* Cu at the Σ3 symmetric tilt boundary with (111) boundary plane and [1-10] tilt axis in fcc Ir, substituting for Ir 2.2 Å from the boundary plane, one solute atom per 0.77 nm²: r2SCAN (remark: this method missed its lab check) dopant or impurity segregation energy, bulk Ir substitutional site as zero (negative if trapped) -0.11 eV
* Cl at the Ir(111)/TiN(111) coincidence interface with Ti-terminated TiN, substituting for Ir 0.5 Å from the interface plane, one solute atom per 1.02 nm², matched at 16:13 surface cells, rotated by 13.9°, TiN strained by 0.8% and 0.8%: r2SCAN (remark: not checked against measurements; an idealized interface, with no sites tried inside the TiN) dopant or impurity segregation energy, bulk Ir substitutional site as zero (negative if trapped) -1.37 eV